Simulation summary

formula  symmetry  system  method  remark  result
PuTe3  Cmcm, no. 63  -  r2SCAN+rVV10  -  current spin polarisation P -39 %
Pd7Sb  Fm-3m, no. 225  -  r2SCAN  -  V/N 15.5 Å^3/atom
MnNi12In3  P4/mmm, no. 123  -  r2SCAN  -  average Bader volume of Mn 10.2 Å3; average Bader volume of Ni 12.0 Å3; average Bader volume of In 14.0 Å3
Y4Rh3Ge  Pmm2, no. 25  -  r2SCAN  -  imaginary dielectric function ε2 (interband only) at 3 eV 12; imaginary dielectric function ε2 (interband only) at 5 eV 6.2
Rb3LiSc2Cl9  P-3m1  -  r2SCAN+rVV10  -  average QTAIM charge of Rb 0.88 e; average QTAIM charge of Li 0.92 e; average QTAIM charge of Sc 1.83 e; average QTAIM charge of Cl -0.80 e
RhTiTe4  C2/m, no. 12  -  r2SCAN+rVV10  -  volume-specific absorption cross-section σ_abs/V of a small sphere in H₂O (400–700 nm) 13 μm²/μm³; volume-specific absorption cross-section σ_abs/V of a small sphere in H₂O (700–1350 nm) 4.4 μm²/μm³
HfZrAu6  Pmm2, no. 25  -  r2SCAN  -  nearest-neighbour Au–Au distance 2.85 Å; nearest-neighbour Hf–Au distance 2.88 Å; nearest-neighbour Zr–Au distance 2.88 Å
NaSr3Y(PO4)3F  P-3, no. 147  -  HSE06  -  theoretical band gap 7.28 eV
CsIr2Sb2  I4/mmm, no. 139  121Sb Mössbauer effect  r2SCAN+rVV10  -  isomer shift (IS) at the Sb site relative to InSb 0.82 mm/s; signed quadrupole coupling constant (QCC) of Sb 4.59 mm/s; principal component of the electric field gradient at the antimony site -10.5 ×10²¹ V/m²; ηQ(Sb) 0.00
U2In3Sn3  Pmmm, no. 47  -  r2SCAN  -  U 6d partial density of states at the Fermi level per eV per U atom 0.39; U 5f partial density of states at the Fermi level per eV per U atom 0.86; In 5s partial density of states at the Fermi level per eV per In atom 0.090; In 5p partial density of states at the Fermi level per eV per In atom 0.23; Sn 5s partial density of states at the Fermi level per eV per Sn atom 0.058; Sn 5p partial density of states at the Fermi level per eV per Sn atom 0.26
Ca2Pd3  Immm  -  r2SCAN  metallic, and in good metals electrons carry most of the heat  electronic thermal conductivity from the Wiedemann–Franz law at room temperature 68 W/(m K); ratio of bulk to shear moduli (K/G) 2.88; longitudinal speed of sound 4.28 km s⁻¹; speed of sound (transverse waves) 2.08 km s⁻¹; mean acoustic wave velocity 2.34 km s⁻¹; Debye temperature 253 K; minimum lattice contribution to the thermal conductivity 0.62 W/(m K)
K3Pr2HoO6  C2/m, no. 12  -  r2SCAN shifted to the HSE06 gap  4f levels left out  direct absorption onset at α = 1 μm⁻¹ 5.27 eV; theoretical absorption onset energy minus bandgap 0.10 eV; direct absorption onset at α = 10 μm⁻¹ 5.51 eV; α_direct at λ = 589 nm 0.00 per μm; ideal solar cell efficiency for a 0.5 μm thick absorber with direct absorption only 0.0 %
MnPd7Sb2As2  I4/mmm, no. 139  -  r2SCAN  -  V/N 18.9 Å^3/atom
SrIrGa4  Cmcm, no. 63  -  r2SCAN  -  theoretical energy gap including spin-orbit interaction 0.00 eV
Tb(NO3)3  P21/c, no. 14  -  r2SCAN+rVV10  -  G-modulus 15.3 GPa; modulus of elasticity in tension 38.8 GPa; Poisson ratio 0.27; mass density 3.60 g/cm³; bulk modulus 25.7 GPa; universal anisotropy 1.7
CaPt2Al4  Pnma, no. 62  -  r2SCAN  -  lightness (L*) 85; CIELAB a* (+ red, − green) -3; CIE 1976 b* coordinate 25; C* (CIELAB color) 25